rev-vdW-DF2 predicts that SiH2Cl2 adsorbed on Si-terminated ZrSi2(021) (axes c < a < b) has a ΔZPE of adsorption of 0.01 eV, a q$_{ads}$ (Bader) of -0.13 e, an adsorption-induced work function change at a coverage of one adsorbate per 0.92 nm² of 0.13 eV and a highest harmonic vibrational frequency of the adsorbate of 2207 cm⁻¹.
rev-vdW-DF2 predicts that HN(CH$_{3}$)$_{2}$ on the Al/Rh-terminated (110) surface of RhAl has a ΔZPE of adsorption of 0.07 eV, a q$_{ads}$ (Bader) of -0.08 e, an adsorption-induced work function change at a coverage of one adsorbate per 1.01 nm² of -1.06 eV and a highest harmonic vibrational frequency of the adsorbate of 3267 cm⁻¹.
rev-vdW-DF2 gives HCl adsorbed on Al/Sc-terminated Al3Sc(111) (remark: some starts fell apart, so it may be short-lived) a ΔZPE of adsorption of 0.02 eV, a q$_{ads}$ (Bader) of -0.04 e, an adsorption-induced work function change at a coverage of one adsorbate per 1.16 nm² of -0.30 eV and a highest harmonic vibrational frequency of the adsorbate of 2727 cm⁻¹.
rev-vdW-DF2 gives adsorbed CH$_{2}$CNH on Si-terminated TaSi$_{2}$(10-12) a ΔZPE of adsorption of 0.11 eV, a q$_{ads}$ (Bader) of -1.57 e, an adsorption-induced work function change at a coverage of one adsorbate per 1.53 nm² of -0.48 eV and a highest harmonic vibrational frequency of the adsorbate of 3369 cm⁻¹.
rev-vdW-DF2 predicts that N2 adsorbed on Mo(110) has a ΔZPE of adsorption of 0.02 eV, a q$_{ads}$ (Bader) of -1.41 e, an adsorption-induced work function change at a coverage of one adsorbate per 1.12 nm² of 0.04 eV and a highest harmonic vibrational frequency of the adsorbate of 1111 cm⁻¹.
rev-vdW-DF2 predicts that Al(EtCp)I2 adsorbed on Al/Co-terminated CoAl(110) (remark: a bond is so stretched that an adsorbate may be little more than its pieces; some starts fell apart, so it may be short-lived) has a ΔZPE of adsorption of -0.08 eV, a q$_{ads}$ (Bader) of -0.73 e, an adsorption-induced work function change at a coverage of one adsorbate per 1.6 nm² of -0.39 eV and a highest harmonic vibrational frequency of the adsorbate of 3048 cm⁻¹.
rev-vdW-DF2 predicts that CH$_{3}$CCC(CH$_{3}$)O on the Co/Si-terminated (110) surface of CoSi$_{2}$ has a ΔZPE of adsorption of 0.06 eV, a q$_{ads}$ (Bader) of -1.62 e, an adsorption-induced work function change at a coverage of one adsorbate per 1.21 nm² of -0.58 eV and a highest harmonic vibrational frequency of the adsorbate of 3040 cm⁻¹.
rev-vdW-DF2 gives CH3F adsorbed on Co(0001) a ΔZPE of adsorption of 0.02 eV, a q$_{ads}$ (Bader) of -0.04 e, an adsorption-induced work function change at a coverage of one adsorbate per 0.85 nm² of -0.68 eV and a highest harmonic vibrational frequency of the adsorbate of 3048 cm⁻¹.